First-principles data

InGaZnO4 in a low-density amorphous state at 4.75 g/cm³, O atom (bonded to 1 In and 2 Zn; 3.63 Å from the defect) at an O vacancy holding two H (charge +2; as one H on metal and a hydroxyl; the missing O was bonded to 1 In, 1 Ga and 1 Zn; nearest metals Ga at 1.8 Å, In at 2.1 Å, Zn at 2.6 Å, Ga at 3.1 Å and Zn at 3.8 Å); r²SCAN (remark: such values missed their lab check; a learned potential made the glass); ¹⁷O NMR quadrupolar coupling parameter C_Q 4.63 MHz; asymmetry ηQ of the quadrupole coupling tensor 0.68
α-cristobalite SiO2(101) surface with 4.9 single silanol groups per nm², band of the O-H stretch of OH bonded to Si (one mode per cell) at the reacting site after the step O-H* + Mo(NtBu)2(NMe2)2 → O-Mo(NtBu)2(NMe2)* + HNMe2, 1.6 nm² cell; GGA-PBEsol (remark: the product may have lower forms); bond length averaged over the stretching bonds 0.977 Å
bare (-111) surface of monoclinic ZrO2, etch step *Zr + *OH + HBr(g) → *Zr-Br + H2O(g) (HBr turning OH into H2O; once the site has reacted with 1 HBr), 1.33 nm² cell; transition-state theory on HSE06-D3(BJ)//r²SCAN+rVV10 (remark: not checked against measurements); log10(k/s⁻¹) from the adsorbed state at 25 °C 11.0; log10(k/s⁻¹) from the adsorbed state at 250 °C 11.4; log10(k/s⁻¹) from the adsorbed state at 600 °C 11.7
amorphous mixed oxide of indium, gallium and zinc in the atomic proportions 4:2:3, H atom (of a hydroxyl; nearest O at 0.977 and 1.86 Å; its O has Zn at 1.89 Å (which has 4 O), Zn at 1.93 Å (4 O)) at interstitial H (charge +1; as a hydroxyl; nearest metals Zn at 2.4 Å, Zn at 2.5 Å, Zn at 2.6 Å, In at 2.8 Å and In at 3.6 Å); r²SCAN (remark: such values missed their lab check, which had only other elements; a learned potential made the glass; includes a lasting rearrangement of the glass); ²H QCC (C_Q) 0.253 MHz; asymmetry ηQ of the quadrupole coupling tensor 0.08
clean Cu(111) compared with amorphous SiO2 with an OH density of 4.1 nm⁻², initial uptake of (cyclopentadienyl)tris(dimethylamido)hafnium after the inhibitor acetylacetone (enol) (100 Pa; a full layer wherever it stays), precursor at 10 Pa; transition-state theory on optB88-vdW//r²SCAN+rVV10 (no better than guessing on published processes) (remark: r2SCAN+rVV10 missed its lab check on sticking probabilities; first steps on ideal surfaces, not a film's selectivity; one patch of a glass that a learned potential made; the slab has a lower form; this approach missed its lab check on selectivity; uptake on Cu(111) is rough); log10 uptake rate on Cu(111) minus log10 uptake rate on SiO2 at 150 °C -0.1; log10 uptake rate on Cu(111) minus log10 uptake rate on SiO2 at 250 °C -0.8; log10 uptake rate on Cu(111) minus log10 uptake rate on SiO2 at 350 °C -1.6
decomposition of surface-bound CH3C(CH3)OH to surface-bound CH3C(CH3)O and hydrogen adatom on W(110); optB88-vdW//rev-vdW-DF2 (remark: not checked against measurements); reaction energy E_rxn, non-interacting separate adsorbates -1.31 eV
InGaZnO4 (R3m) containing 1.4×10²¹ cm⁻³ of Nb_Ga defects (11.1% of Ga sites), crystal with Ga and Zn in separate layers, periodic array of neutral dopants, at the undoped r2SCAN lattice, site symmetry m, no spin-orbit coupling; HSE06 on r²SCAN geometries (remark: not checked against measurements; another form is close in energy, and other methods may prefer it); electron Fermi energy (EF − Ec) with the donors replaced by host atoms and their electrons compensated by jellium 1.374 eV
amorphous GaZnO_x (Ga/Zn = 5/1), Ga atom (neighbours O at 1.84, 1.86, 1.89, 1.96 and 2.06 Å; nearest metal Ga at 2.84 Å; 2.56 Å from the defect) at an O vacancy (charge +2; the missing O was bonded to 3 Ga; nearest metals Ga at 2.3 Å, Ga at 2.3 Å, Ga at 2.6 Å, Ga at 2.8 Å and Ga at 3.5 Å); HSE06 on r²SCAN geometries (remark: such values missed their lab check; a learned potential made the glass); gallium-71 quadrupolar coupling C_Q 22.4 MHz; asymmetry ηQ of the quadrupole coupling tensor 0.81
surface reaction Ta(CH3O)2N(ads) + H(ads) → Ta(CH3O)N(ads) + CH3OH(ads) on N-terminated ε-TaN(10-11); optB88-vdW//rev-vdW-DF2 (remark: the same calculation in rev-vdW-DF2 missed its lab check; the saddle is only one stage's, and another may be higher; DFT didn't follow the whole path); energy barrier measured from the isolated adsorbed reactants 2.59 eV
CH3NH2_ads → CH2NH2_ads + H_ads on aluminum-terminated Al3Ti(110); harmonic transition-state theory on RPBE//rev-vdW-DF2 (remark: a lower minimum than the products' lies just after the saddle); lg(k_rev/s⁻¹) at 300 °C, site-normalised, unit coverages 2.8
HfSi(210) surface reaction HfCl2* → HfCl* + Cl* (Si-terminated slab, cell edges b < c < a); rev-vdW-DF2 (remark: this method puts whole depositions too far uphill); reaction energy E_rxn, non-interacting separate adsorbates 1.06 eV
an intermediate of the gas-phase ligand exchange MoOF4 + AlCl3 → MoOClF3 + AlCl2F, singlet, with both the old and the new bonds; ωB97X-D3(BJ); S − ΣS(free reactants) at 298 K, 1 bar -164.5 J/(mol K); Σq_Hirshfeld (atoms of reactant 1) 0.06 e
hydrogenated amorphous silicon carbonitride (SiCN:H) with 39% H (modelled as Si36N22C28H54), reaction Si-N + HF → Si-F + H-N of one molecule with one Si-N bond, at one 1.72 Å bond picked as typical, with the attacked Si bonded to 3 N and 1 C, and the leaving N to 1 H and 2 Si at angles of 118° and 128° to the bond; r²SCAN on r²SCAN+rVV10 geometries (remark: the same calculation in r2SCAN+rVV10 missed its lab check on reaction energies; the glass is a bond-switching model); product-state energy with the free molecule plus empty glass as the zero of energy (negative = more stable) -0.32 eV
F + Cs system (two neutral atoms in free space), lowest electronic state found, head-on collision, by centre-of-mass energy; scalar-relativistic PBE0 (remark: not checked against measurements); closest-approach distance at 1000 eV 0.4927 Å; closest-approach distance at 3000 eV 0.3252 Å
bare NiAl(110), surface Ni atom (bonded to 6 Al and 4 Ni, and to Sn of the adsorbate; 0.2 Å below the adsorbate-free surface's top heavy atom) beside reacted SnCl4 (split into Cl3Sn (on Al and Ni) and Cl (on Al and Ni)), coverage 1.08 per nm²; r²SCAN+rVV10 (remark: other products may be lower); minimum Ni–Al bond length 2.39 Å; max. Ni-Al bond distance 2.52 Å; smallest bond length d(Ni–Ni) 2.75 Å; largest bond length d(Ni–Ni) 3.02 Å; nickel–tin bond distance to the adsorbate 2.59 Å
Rh interstitial in a-SiO2, charge +3, Fermi level at mid-gap, mean over cells' lowest sites; r²SCAN (remark: not checked against measurements; a learned potential made the glass); heat of solution relative to bulk Rh 10.42 eV; insertion energy relative to an isolated Rh atom 5.01 eV
the reaction CNH* → NH* + C* on Si-terminated CoSi2(111); harmonic transition-state theory on r²SCAN+rVV10//rev-vdW-DF2 (remark: the same calculation in rev-vdW-DF2 missed its lab check on barriers; the surface itself rearranges); log10 of the forward rate constant in s⁻¹ at 200 °C -6.4; log10 of the forward rate constant in s⁻¹ at 300 °C -3.4; log10 of the forward rate constant in s⁻¹ at 400 °C -1.3; lg(k_rev/s⁻¹) at 300 °C, site-normalised, unit coverages 8.7
amorphous HfO2 surface bearing 6.7 OH groups per nm², methoxo(methyl)bis(methylcyclopentadienyl)hafnium adsorbed on a full inhibitor layer of acetylacetone (enol) (bound by Hacac + OH* → C5H7O2* + H2O; 3.3 per nm²), less one molecule per cell,, 1.19 nm² cell, gas at 10 Pa; transition-state theory on HSE06-D3(BJ)//r²SCAN+rVV10 (remark: not checked against measurements; one patch of a glass that a learned potential made; with estimated vibrations); log₁₀ of the equilibrium fractional surface coverage of the undissociated molecule at 250 °C, reactions excluded -6.8
Cu (space group Fm-3m), Si-F pair (Si on Cu's site and F on Cu's site), 108-site supercell, 1.80 Å apart, on lattice sites 2.53 Å apart, sharing 4 host neighbours; r²SCAN; closest F-Cu contact 2.35 Å; off-center displacement of F 0.86 Å
process SO2H2(g) + e⁻ → S(O)H2(g) + O⁺(g) + 2e⁻; ωB97M-V//ωB97X-D3(BJ) (remark: not checked against measurements); Eth (thermochemical, 0 K) 18.08 eV
BPSG with an atomic ratio B:P:Si = 3:2:14 (modeled as Si28B6P4O75), reaction P-O + H2O → P-OH + H-O of one molecule with one P-O bond, at one 1.58 Å bond picked for a low transition state, with the attacked P bonded to 4 O, and the leaving O to 1 P and 1 Si at an angle of 131° to the bond; r²SCAN on r²SCAN+rVV10 geometries (remark: not checked against measurements; the glass is a bond-switching model; other bonds change too); encounter complex energy relative to the infinitely separated molecule and glass -0.37 eV
the gas-phase dissociative ionization e⁻ + PH2(NHMe) → PH(NHMe) + H⁺ + 2 e⁻; CCSD(T)//ωB97X-D3(BJ) (remark: not checked against measurements); Eth (thermochemical, 0 K) 16.80 eV
SiH(NMe2)3 adsorbed on bare rutile SnO2(110), coverage 0.78 per nm², intact; r²SCAN+rVV10 (remark: at best metastable, as a reacted form is lower in r2SCAN+rVV10); shortest interfacial N-Sn bond, adsorbate N to substrate Sn 2.40 Å; largest Δr(Si–N) upon adsorption 0.102 Å; largest Δr(C–N) upon adsorption 0.055 Å; largest Δr(Si–H) upon adsorption -0.037 Å
N in place of O at the 180° domain wall on (010) in polar orthorhombic (Pca21) HfO2, with the tetragonal pattern kept and the polar layers in register, charge -1, defect at (0.25, 0.75, 0.25) of the non-polar parent's cell, 3-fold O site, one defect per 106 Å² of wall; PBEsol on r²SCAN+rVV10 geometries (remark: not checked against measurements; uncorrected for its images' field, which can attract the wall); defect–domain-wall binding energy (positive = attractive) 0.139 eV; absolute value of the defect energy difference between the two domains 0.003 eV